Simulation summary

* CH3CH* → CH3C* + H* on Al/Ir-terminated IrAl(110): optB88-vdW//rev-vdW-DF2 (remark: not checked against measurements) reaction energy for separately adsorbed reactants and products -0.43 eV
* reaction Rh(cod)(Cp)* + O* → Rh(cyclo[CCH2CH2CHCHCH2CH2CH])(Cp)* + OH* on Rh(211), cod: 1,5-cyclooctadiene: optB88-vdW//rev-vdW-DF2 (remark: this method puts whole depositions too far uphill) reaction energy for separately adsorbed reactants and products -1.65 eV
* otherwise hydrogen-terminated Si(110) surface, reaction SnH3* → SnH* + H2(g) (elimination from an adsorbed fragment; the group's H leaves with one of its own H atoms) at two bonded surface atoms (Ge-SnH3 and Ge-H), 1.25 nm² surface cell: rev-vdW-DF2//r²SCAN+rVV10 (remark: not checked against measurements; the surface rearranged as it relaxed) reaction energy to the separated products 0.31 eV, ΔEr to the adsorbed product state, prior to desorption 0.26 eV, energy cost of desorbing the gaseous product from the surface 0.05 eV
* the reaction CHOH* → COH* + H* on Ru(0001): r²SCAN+rVV10//rev-vdW-DF2 (remark: not checked against measurements) reaction energy for separately adsorbed reactants and products -0.97 eV
* stepped 4H-SiC(000-1) surface with bilayer steps, H-terminated except at the reaction site, reaction SiCl2(g) → SiCl2* (addition to dangling bonds; one Si atom bonds to the bare site) at a bare Si atom at a step's edge, neighbouring Si capped by H, 2.62 nm² simulation cell: r²SCAN+rVV10 (remark: not checked against measurements) reaction energy relative to the separated reactants -1.95 eV
* the reaction MoO(CH2CHCHCH2)* → MoO* + CH2CHCHCH2* on Mo(110): RPBE//rev-vdW-DF2 (remark: this method puts whole depositions too far uphill; close to its periodic image, so may depend on the cell's size) reaction energy for separately adsorbed reactants and products 0.40 eV
* clean (100)-oriented TiN surface, reaction Ru(EtCp)2 → C14H17Ru* + H* (by C-H scission, on the surface's metal atoms; Ru(EtCp)2 = bis(ethylcyclopentadienyl)ruthenium) at a full inhibitor layer of dichlorodimethylsilane (bound by SiMe2Cl2 → SiC2H6Cl* + Cl*; 1.7 per nm²), less one molecule per cell,, 1.78 nm² supercell: optB88-vdW//r²SCAN+rVV10 (remark: not checked against measurements; its electronic state is in doubt; other bonds change too) reaction energy before product desorption, relative to the separated reactants -0.35 eV
* the reaction Ir(CH2CHCH2)2* → Ir(CH2CHCH2)(CH2CHCH)* + H* on Ir(211): RPBE//rev-vdW-DF2 (remark: this method puts whole depositions too far uphill) reaction energy for separately adsorbed reactants and products -0.31 eV
* amorphous SiO2 with 4.1 OH per nm², reaction O-H* + MoCl5 → O-MoCl4* + HCl at a full inhibitor layer of methanesulfonic acid (bound by MeSO3H + OH* → CH3SO3* + H2O; 3.4 per nm²), less one molecule per cell,, 1.45 nm² cell: optB88-vdW//r²SCAN+rVV10 (remark: not checked against measurements; one patch of a glass that a learned potential made; the separated products may be too high; the slab has a lower form) reaction energy from the separated reactants to the separated products 0.17 eV
* N(CH3)2 ligand loss, Al(N(CH3)2)F2* → AlF2* + N(CH3)2*, on the Al/Co-terminated (110) face of CoAl: RPBE//rev-vdW-DF2 (remark: this method puts whole depositions too far uphill) reaction energy for separately adsorbed reactants and products 0.38 eV
* elementary step H2O* + iPr-amd* → OH* + HiPr-amd* over Cu(111), HiPr-amd: N,N'-diisopropylacetamidine, iPr-amd: N,N'-diisopropylacetamidinate: optB88-vdW//rev-vdW-DF2 (remark: not checked against measurements) reaction energy for separately adsorbed reactants and products -0.21 eV
* the reaction SiClF2* → SiClF* + F* on Mo/Si-terminated tetragonal MoSi2(110): RPBE//rev-vdW-DF2 (remark: not checked against measurements) reaction energy for separately adsorbed reactants and products 0.62 eV
* a-Si3N4 slab terminated by NH2 (4.3 nm⁻²) and NH (4.3 nm⁻²), reaction N-H* + SiMe2Cl2 → N-SiMe2Cl* + HCl (SiMe2Cl2 = dichlorodimethylsilane), 1.16 nm² supercell: HSE06-D3(BJ)//r²SCAN+rVV10 (remark: not checked against measurements; its edge-sharing tetrahedra may be unusually reactive; one patch of a glass that a learned potential made; other bonds change too; the slab has a lower form) reaction energy from the separated reactants to the separated products -0.39 eV
* Al(CH3)2BrCl* → Al(CH3)2Br* + Cl* on the Al-terminated Al3Ta(110) surface: optB88-vdW//rev-vdW-DF2 (remark: this method puts whole depositions too far uphill) reaction energy for separately adsorbed reactants and products -0.08 eV
* the reaction TiCl4* + Al* → TiCl3* + AlCl* on Al-terminated Al3Ti(110): optB88-vdW//rev-vdW-DF2 (remark: this method puts whole depositions too far uphill) reaction energy for separately adsorbed reactants and products 0.12 eV
* elementary step SiH3N(CH3)2* + * → N(CH3)2* + SiH3* on Si-terminated TiSi2(111) in the C54 phase: optB88-vdW//rev-vdW-DF2 (remark: not checked against measurements) reaction energy for separately adsorbed reactants and products -0.05 eV
* a-WO3 with 4.1 OH/nm² (W native oxide model), reaction O-H* + Ru(tmm)(CO)3 → O-Ru(CO)3(tmm·H)* (Ru(tmm)(CO)3 = tricarbonyl(trimethylenemethane)ruthenium) at a full inhibitor layer of (dimethylamino)trimethylsilane (bound by SiMe3(NMe2) + H* → SiC3H9* + C2H7N; 2.7 per nm²), 1.46 nm² supercell: r²SCAN+rVV10 (remark: not checked against measurements; one patch of a glass that a learned potential made) reaction energy before product desorption, relative to the separated reactants 2.14 eV
* elementary step TaF2* → TaF* + F* on the N-terminated (10-11) surface of ε-phase TaN: r²SCAN+rVV10//rev-vdW-DF2 (remark: this method puts whole depositions too far uphill) reaction energy for separately adsorbed reactants and products -0.09 eV
* decomposition of adsorbed SiCl2 to adsorbed SiCl and adsorbed Cl on silicon-terminated TiSi(210) (indexed with b < c < a): rev-vdW-DF2 (remark: not checked against measurements) reaction energy for separately adsorbed reactants and products 0.00 eV
* a-HfO2 slab with 6.7 surface OH per nm², reaction O-H* + Hf(NMe2)4 → O-Hf(NMe2)3* + HNMe2 (Hf(NMe2)4 = tetrakis(dimethylamido)hafnium) at a full inhibitor layer of CF3COOH (bound by CF3COOH + OH* → C2O2F3* + H2O; 4.2 per nm²), less one molecule per cell,, 1.19 nm² supercell: rev-vdW-DF2//r²SCAN+rVV10 (remark: not checked against measurements; one patch of a glass that a learned potential made) reaction energy before product desorption, relative to the separated reactants -0.75 eV, reaction energy from the separated reactants to the separated products -0.47 eV
* the reaction SiH2N(C(CH3)(NCH(CH3)2))(CH(CH3)2)* → iPr-amd* + SiH2* on Ni-terminated δ-Ni2Si(100) (axes b < a < c), iPr-amd: N,N'-diisopropylacetamidinate: rev-vdW-DF2 (remark: not checked against measurements) reaction energy for separately adsorbed reactants and products 0.14 eV
* Al(CH3)Cl2* → Al(CH3)Cl* + Cl* on Ni(111): r²SCAN+rVV10//rev-vdW-DF2 (remark: this method puts whole depositions too far uphill; a bond is so stretched that an adsorbate may be little more than its pieces) reaction energy for separately adsorbed reactants and products -0.16 eV
* the reaction RhCl(CO)2* + SiH3* → Rh(CO)2* + SiH3Cl* on Si-terminated MnP-type RhSi(011) (axes b < a < c): r²SCAN+rVV10//rev-vdW-DF2 (remark: this method puts whole depositions too far uphill) reaction energy for separately adsorbed reactants and products 0.59 eV
* reaction Ni(dmap)* → Ni(CH3N(CH3)CH2C(CH3)O)* + H* on Ni/Si-terminated NiSi(111), dmap: 1-dimethylamino-2-propoxide: RPBE//rev-vdW-DF2 (remark: this method puts whole depositions too far uphill) reaction energy for separately adsorbed reactants and products 0.54 eV